According to B3LYP-D4/C-PCM, the third transition state in the aqueous cleavage of the Si-N bond of Si(OH)3-N(SiH3)2 (a cluster model of silicon nitride) by HF with H3PO4 (3 further explicit waters, etchant at 1 mol/L, its parts already together, associative path; at this point: H transfer) has a Si-N distance (bond to the leaving group) of 1.814 Å and a magnitude of the imaginary frequency of 1008 cm-1. According to r²SCAN+rVV10, the band of the rock of CH3 bonded to Si (mixed with the wag of SiH2 bonded to C and Si; 2 modes per cell) at the reacting site after the step SiH3CH3(g) → SiH2CH3* + H* (at the two atoms of one dimer (bare Si and bare Si)) on bare silicon (001) surface with a 2×1 reconstruction (lateral cell size 2.4 nm²) (remark: the product may have lower forms) has a share of the named motion in the band of 60 %.